Q: What does r²SCAN give for common salt (Fm-3m, No. 225) (tensile loading in the [111] direction, uniaxial stress state)?
A: The tensile modulus at low strain is 38 GPa.